First-principles data

r2SCAN+rVV10, from the optical spectrum gives 4Hb-tantalum disulfide (wavelength: 633, thickness: 10) a free-carrier plasma energy of 3.52 eV.
r2SCAN+rVV10, from the optical spectrum predicts that BaTaS3 (space group P63/mmc) has a free-carrier plasma energy of 2.52 eV.